Within PBEsol on HSE06 geometries, a gallium-on-phosphorus antisite in zinc-blende gallium phosphide in F-43m, #216 (charge -1, spin 1/2, about Cs symmetry, nucleus: P with 4 Ga at 2.35 to 2.41 Å, 3.78 Å from the atom with the most spin, mean of 2 alike) (remark: the isotropic part lacks core polarization; in a test radical the isotropic part was over 25% off the all-electron value) is found to have a ³¹P isotropic hyperfine interaction a_iso of 57.7 MHz and a ³¹P dipolar HFC A_dip (A∥ = A_iso + 2A_dip) of 17.0 MHz.